{"compound": "monoclinic MgPb₂I₆", "space_group": "No. 12", "method": "vdW-DF-C09", "conduction-band effective mass [mₑ]": 0.40}
{"compound": "SnTeS4", "space_group": "C2/m", "system": "sheet, 2 layers", "method": "r2SCAN+D3(BJ)", "remark": "doubtful", "conduction-band effective mass [mₑ]": 0.43}
{"compound": "rhombohedral ordered PbS₀.₂₅Se₀.₅Te₀.₂₅", "space_group": "No. 160", "method": "r2SCAN meta-GGA", "remark": "doubtful", "conduction-band effective mass [mₑ]": 0.16}
{"compound": "cubic perovskite CsCaH₃", "method": "r2SCAN-L", "conduction-band effective mass [mₑ]": 0.49}